Task: estimate the GFN1-xTB (tight binding) result for Al12As9Sb2P in Pm.
Answer: volume 22.1 Å³/atom

Q: What does r2SCAN give for ordered AlSb0.5As0.5 in P-4m2?
A: The volume is 26.1 Å³/atom.